Computed values

La2PtGa (space group P21/m), (100) surface, 17.1 Å film
functional: r2SCAN+SOC
remark: doubtful: it includes the strain energy of another functional's geometry
specific surface energy: 0.9 J m⁻²

CoMoNb2 (space group Fm-3m), (110) face, 6.6-Å-thick slab
functional: HSE
remark: doubtful: it includes the strain energy of another functional's geometry
specific surface energy: 2.7 J m⁻²

Np2Rh2In (space group P4/mbm), (100) surface, 3.7 Å film
functional: DFT-LDA
remark: doubtful: it includes the strain energy of another functional's geometry
specific surface energy: 1.8 J m⁻²

BaGa2LaPd2 (space group P-3m1), (11-20) face, 4.5-Å-thick slab
functional: MACE-MPA-0 (machine-learned potential)
specific surface energy: 0.7 J m⁻²